Simulation summary

The ligand transfer F* + HBr → Br* + HF, which hands Br to a top Si atom (originally bonded to 3 O and 1 F) on amorphous SiO2 film surface carrying 4.1 fluorine atoms per nm² (surface area of 1.45 nm² per cell) was studied in ωB97M-V//r2SCAN+rVV10 with a CCSD(T) cluster correction (remark: not checked against measurements; one patch of a glass that a learned potential made; the surface is metastable, as it has a lower form), where its E_ads of the reactant prior to reaction (more negative = stronger binding) equals -0.34 eV, its net reaction energy including product desorption, relative to the separated reactants equals 0.67 eV, its reaction energy to the adsorbed products, referenced to the separated reactants, excluding desorption equals 0.51 eV and its desorption energy of the product molecule equals 0.15 eV. Within HSE06-D3(BJ)//r2SCAN+rVV10, the etch step (*Ge)2(*GeH)GeH + NF2(g) → (*Ge)2(*GeH)Ge• + NHF2(g) (NF2• taking H) on H/Ge(100)-(2×1) with H-Ge-Ge-H dimers (simulation cell of 1.28 nm²) (remark: not checked against measurements) is found to have an E_ads = E(surface + reactant) − E(surface) − E(reactant) of -0.12 eV, an energy of the separated products relative to the separated reactants of -0.17 eV, an E(adsorbed products) − E(separated reactants) of -0.40 eV and a desorption energy E_des of the volatile product of 0.23 eV. Within HSE06-D3(BJ)//r2SCAN+rVV10, the reaction Ta-N-H* + Si2Cl6 → Ta-N-Si(SiCl3)Cl2* + HCl (next cycle's ligand exchange; following N-H* + TaCl5 → N-TaCl4* + HCl and then N-TaCl4* + NH3 → N-TaCl3(NH2)* + HCl and then N-TaCl3(NH2)* + NH3 → N-TaCl2(NH2)2* + HCl and then N-TaCl2(NH2)2* + NH3 → N-TaCl(NH2)3* + HCl and then N-TaCl(NH2)3* + NH3 → N-Ta(NH2)4* + HCl; the grafted Ta is bonded to one NH of the surface; SiCl3 = trichlorosilyl) on β-Si3N4(0001) (NH2: 6.0/nm², NH: 6.0/nm²) (in-plane supercell area of 1.50 nm²) (remark: not checked against measurements) is found to have an E(pre-reaction complex) − E(surface) − E(gas-phase reactant) of -1.70 eV.